Computed values

Within rev-vdW-DF2, Pb substituting for Ge in stannite Cu2CdGeSe4 (I-42m) (1 in 8) (remark: doubtful: it includes the strain energy of another functional's geometry) is found to have a substitution energy of 0.48 eV.

TiPt2Se3Te3 (P3m1) was studied in r²SCAN+D3(BJ), where its density of states within about 0.4 eV of the Fermi level equals 0.387 states/eV per atom, its spin polarisation near the Fermi level equals 37.77 % and its largest spin moment on one atom equals 0.366 μB.

Within DFT-PBEsol, a neutral Al-on-Rh antisite defect (Al_Rh) in Al3Hf2Rh (R-3m) (24-atom supercell) is found to have a density of states within about 0.4 eV of the Fermi level of 0.735 states/eV per atom.

Within MS-PBEl, a neutral F-site vacancy (v_F) (site 2 of 2) in F4H4O2RbV (C2/c) (24-atom cell, chemical potentials of the pure elements) (remark: doubtful: it includes the strain energy of another functional's geometry) is found to have a formation energy of 4.90 eV.

Ta4W4Mo3 (C2/m) was studied in DFT-PBEsol (remark: without LO-TO splitting), where its highest zone-center phonon equals 234 cm⁻¹.

A substitutional Cl impurity at the Se site (Cl_Se) (site 1 of 5) in Hf4Se10Ta (P-3m1) (1 out of 40) was studied in PET-MAD-S 1.6 (machine-learned potential) (remark: doubtful: it includes the strain energy of another functional's geometry), where its substitution energy equals -0.65 eV.

A neutral Ir-on-Zn antisite defect (Ir_Zn) in CuIrSrZn (R3m) (32-atom cell, chemical potentials of the pure elements) was studied in MACE-MPA-0 (machine-learned potential), where its formation energy equals 0.24 eV.

A substitutional Sn impurity at the Al site (Sn_Al) in Al3Ge2NiSr3 (P-62m) (5.56% Sn-doped) was studied in DFT (r2SCAN), where its lattice constant a equals 7.230 Å, its lattice constant c equals 4.519 Å, its mean distance from the doped site to its 6 nearest neighbours equals 2.922 Å and its change in volume per atom equals 0.604 %.

A substitutional Mg impurity at the In site (Mg_In) in Au2HfIn (Fm-3m) (1 out of 8) was studied in r²SCAN+SOC (remark: doubtful: it includes the strain energy of another functional's geometry), where its substitution energy equals -1.08 eV.

Within DFT (r2SCAN), a substitutional Au impurity at the Pd site (Au_Pd) (site 3 of 3) in AsPd4Sn3Sr2 (P-4m2) (1 out of 16) is found to have a substitution energy of 0.43 eV.

Within r²SCAN0, CuInTe2 (I-42d) is found to have a computed widest gap near the Fermi level of 1.855 eV and a computed gap between filled and empty levels of 1.855 eV. Measurements on it find a band gap of 0.95 eV (chalcopyrite, 298 K).

Within TM, a substitutional Ru impurity at the Ta site (Ru_Ta) in hexagonal NTa2 (P-31m) (1 out of 18) is found to have a density of states within about 0.4 eV of the Fermi level of 0.422 states/eV per atom.